Simulation summary

clean W(110) surface, tricarbonyl(cycloheptatriene)molybdenum adsorbed on a full inhibitor layer of aniline (bound by aniline → C6H6N* + ½ H2; 2.0 per nm²), less one molecule per cell,, 1.48 nm² surface unit cell | r2SCAN+rVV10 (remark: the adsorbed molecule has taken so much charge that it has all but reacted) | shortest distance from the molecule's C to the surface's W 2.14 angstrom | shortest distance from the molecule's Mo to the surface's W 2.74 angstrom | h(Mo) of the precursor above the uppermost heavy atom of the unperturbed layer -0.2 angstrom | Q_Bader(adsorbate) -3.13 e